Simulation summary

[LDA] Ge5Si (Imm2, no. 44), -1% uniaxial strain along [100]: total energy per atom referenced to zero strain = 0.991 meV atom⁻¹, tension-positive uniaxial stress = -1.493 GPa
[PET-OMat-S (machine-learned potential)] MnCoPt3Ni3 (P-4m2), -0.75% biaxial strain in the (001) plane: total energy per atom referenced to zero strain = 1.197 meV atom⁻¹, average in-plane stress (tensile positive) = -1.967 GPa
[r2SCAN] Cd5ZnTe6 (P31m, no. 157), +2% biaxial strain in the (0001) plane, other dimensions held: total energy per atom referenced to zero strain = 6.973 meV atom⁻¹, average in-plane stress (tensile positive) = 1.756 GPa
[GFN1-xTB (tight binding)] Si3Ge5 (Pm), +2% biaxial strain in the (010) plane: total energy per atom referenced to zero strain = 7.985 meV atom⁻¹, average in-plane stress (tensile positive) = 2.678 GPa
[PBE] Al2GaSb3 (P3m1, no. 156), +1.2% uniaxial strain along [0001]: total energy per atom referenced to zero strain = 1.154 meV atom⁻¹, tension-positive uniaxial stress = 1.048 GPa
[rSCAN] InN (F-43m, no. 216), -2.4% biaxial strain in the (001) plane: total energy per atom referenced to zero strain = 8.425 meV atom⁻¹, average in-plane stress (tensile positive) = -3.700 GPa
[PBE] InGaAsSb (Cm), +3% biaxial strain in the (010) plane: total energy per atom referenced to zero strain = 15.42 meV atom⁻¹, average in-plane stress (tensile positive) = 2.700 GPa
[PET-OMAD-S+D3(BJ) (machine-learned potential)] MoSSe (P3m1), +3% biaxial strain in the (0001) plane: total energy per atom referenced to zero strain = 24.43 meV atom⁻¹, average in-plane stress (tensile positive) = 7.153 GPa